compound  symmetry  case  method  remark  activation energy of diffusion with equilibrium vacancies (Mo-rich) [eV]  activation energy of diffusion with equilibrium vacancies (C-rich) [eV]
Mo2C  Pbcn  La migration by the vacancy mechanism, on Mo's site, paired with a vacancy of Mo, axes a < c < b, rich limits set by the pure elements or spontaneous vacancies, ignoring other compounds  optB86b-vdW on r2SCAN geometries  the same calculation in r2SCAN missed its lab check; diffusion in real samples may be far faster  4.62  4.34